Computed values

optB86b-vdW on r²SCAN geometries run on NbSi2 (P6_222), Ru substituting for Nb, rich limits set by the pure elements or spontaneous vacancies, ignoring other compounds (remark: not checked against measurements) finished: solution energy of Ru under Nb-rich conditions, relative to bulk Ru = 0.82 eV, solution energy of Ru under Si-rich conditions, relative to bulk Ru = -0.78 eV
DD-PBE0 on r²SCAN geometries run on H-free amorphous silicon oxycarbide (9% C) with one extra Sn atom, charge 0, mean over cells' lowest sites (remark: not checked against measurements; the glass is a bond-switching model) finished: E_sol vs. isolated Sn atom = -1.83 eV